Simulation summary

At the RPBE//rev-vdW-DF2 level, a COD overlayer on Ir(100) (1.19 nm² cell, cod: 1,5-cyclooctadiene) (remark: not checked against measurements; lies above a mixture of thinner and denser layers in rev-vdW-DF2) shows a mean adsorption energy per adsorbate (negative if bound) (2.5 per nm²) of -0.20 eV.